DFT results

Task: estimate the LAK on r2SCAN geometries result for a Ga atom (bonded to 4 O; 3.93 Å from the defect) at an O vacancy (charge +2; the missing O was bonded to 2 Ga and 1 Zn; nearest metals Ga at 1.9 Å, Zn at 2.1 Å, Ga at 2.6 Å, Ga at 3.4 Å and Ga at 3.4 Å) in non-crystalline In–Ga–Zn oxide with [In]:[Ga]:[Zn] = 1:4:1 (remark: such values missed their lab check; a learned potential made the glass; includes a lasting rearrangement of the glass).
Answer: ⁷¹Ga quadrupolar coupling constant C_Q 17.8 MHz

Task: estimate the DFT-r2SCAN result for a Ga atom (bonded to 5 O; 3.26 Å from the defect) at interstitial H (charge +1; as a hydroxyl; nearest metals Ga at 2.5 Å, Ga at 2.5 Å, Ga at 2.6 Å, Ga at 2.8 Å and Ga at 2.8 Å) in Ga2O3 with an amorphous structure (remark: such values missed their lab check; a learned potential made the glass).
Answer: ⁷¹Ga quadrupolar coupling constant C_Q 18.1 MHz and electric field gradient asymmetry parameter 0.46

Task: estimate the HSE06 on r2SCAN geometries result for a Ga atom (bonded to 5 O; 2.82 Å from the defect) at interstitial H (charge -1; as a hydroxyl; nearest metals Ga at 2.2 Å, In at 2.6 Å, Ga at 2.8 Å, Ga at 2.8 Å and Ga at 3.1 Å) in amorphous InGaO_x (In/Ga = 1/5) (remark: such values missed their lab check; a learned potential made the glass; metals trap two of the electrons, and in HSE06 such forms are almost never as stable as charge +1; includes a lasting rearrangement of the glass).
Answer: ⁷¹Ga quadrupolar coupling constant C_Q 31.5 MHz

Task: estimate the HSE06 on r2SCAN geometries result for a Ga atom (bonded to 5 O at 1.86 to 2.09 Å) in amorphous In-Ga oxide (In:Ga = 2:1) (defect-free, quenched sample 6) (remark: such values missed their lab check; a learned potential made the glass; the sign means little, as η is near 1).
Answer: ⁷¹Ga quadrupolar coupling constant C_Q -10.8 MHz

Q: What does HSE06 on r2SCAN geometries give for a Ga atom (bonded to 4 O; 3.61 Å from the defect) at an O vacancy (charge +2; the missing O was bonded to 2 Ga and 1 Zn; nearest metals Zn at 2.6 Å, Zn at 3.0 Å, Ga at 3.1 Å, Ga at 3.2 Å and Ga at 3.6 Å) in amorphous GaZnO_x (Ga/Zn = 2/1) (remark: such values missed their lab check; a learned potential made the glass; the sign means little, as η is near 1)?
A: The ⁷¹Ga quadrupolar coupling constant C_Q is 9.5 MHz.

Task: estimate the DFT-r2SCAN result for a Ga atom (with a share of the trapped electrons; neighbours O at 1.84, 1.91 and 1.94 Å; nearest metal Ga at 2.40 Å; 3.2 Å from the defect) at interstitial H (charge -1; as a hydroxyl; nearest metals Ga at 2.5 Å, Ga at 2.8 Å, Ga at 2.8 Å, Ga at 2.8 Å and Zn at 3.2 Å) in amorphous GaZnO_x (Ga/Zn = 5/1) (remark: such values missed their lab check; a learned potential made the glass; metals trap two of the electrons).
Answer: ⁷¹Ga quadrupolar coupling constant C_Q -23.2 MHz and electric field gradient asymmetry parameter 0.25

Q: What does DFT-r2SCAN give for a Ga atom (bonded to 5 O; 2.70 Å from the defect) at interstitial H (charge +1; as a hydroxyl; nearest metals Zn at 2.4 Å, Zn at 2.4 Å, Zn at 2.4 Å, Zn at 2.7 Å and Ga at 2.7 Å) in amorphous GaZnO_x (Ga/Zn = 1/1) (remark: such values missed their lab check; a learned potential made the glass)?
A: The ⁷¹Ga quadrupolar coupling constant C_Q is -19.6 MHz and the electric field gradient asymmetry parameter is 0.70.

Q: What does LAK on r2SCAN geometries give for a Ga atom (bonded to 4 O; 3.72 Å from the defect) at interstitial H (charge -1; as H on metal; nearest metals Ga at 1.8 Å, In at 2.1 Å, In at 2.4 Å, In at 3.3 Å and Ga at 3.5 Å) in amorphous InGaO_x (In/Ga = 1/2) (remark: such values missed their lab check; a learned potential made the glass; usually not the lowest form at this charge; includes a lasting rearrangement of the glass)?
A: The ⁷¹Ga quadrupolar coupling constant C_Q is 22.9 MHz.

Task: estimate the LAK on r2SCAN geometries result for a Ga atom (bonded to 4 O; 2.60 Å from the defect) at an O vacancy holding two H (charge 0; as two H on metals; the missing O was bonded to 2 Ga and 1 Zn; nearest metals Zn at 1.7 Å, Ga at 1.9 Å, Ga at 2.1 Å, Ga at 3.1 Å and Zn at 3.3 Å) in non-crystalline In–Ga–Zn oxide with [In]:[Ga]:[Zn] = 1:2:1 (remark: such values missed their lab check; a learned potential made the glass).
Answer: ⁷¹Ga quadrupolar coupling constant C_Q -18.8 MHz

Task: estimate the DFT-r2SCAN result for a Ga atom (bonded to 5 O; to 4 O without the defect; 3.20 Å from the defect) at an O vacancy (charge +2; the missing O was bonded to 1 In and 2 Ga; nearest metals Ga at 1.8 Å, In at 1.9 Å, Ga at 2.9 Å, Ga at 3.2 Å and In at 3.7 Å) in amorphous InGaO_x (In/Ga = 1/1) (remark: such values missed their lab check; a learned potential made the glass).
Answer: ⁷¹Ga quadrupolar coupling constant C_Q 14.8 MHz and electric field gradient asymmetry parameter 0.31

Task: estimate the LAK on r2SCAN geometries result for a Ga atom (bonded to 4 O and 1 H; to 4 O without the defect; 1.94 Å from the defect) at an O vacancy with one H 2.6 Å away (charge -1; as H on metal; the missing O was bonded to 3 In; the metals nearest to the vacant site are In at 1.5 Å, In at 2.0 Å, In at 2.3 Å, Ga at 3.1 Å and Zn at 3.2 Å) in amorphous In-Ga-Zn oxide (In:Ga:Zn = 2:3:1) (remark: such values missed their lab check; a learned potential made the glass; metals trap two of the electrons, and in HSE06 such forms are almost never as stable as charge +1).
Answer: ⁷¹Ga quadrupolar coupling constant C_Q -19.3 MHz